At the r²SCAN level, P2 S1 Sc4 Se1 in I-4m2 shows a resistivity times mean free path along worst axis of 23.8 ×10⁻¹⁶ Ω m².

At the r²SCAN level, Al2 La3 Mg4 in C2/m shows a resistivity times mean free path along worst axis of 33.3 ×10⁻¹⁶ Ω m².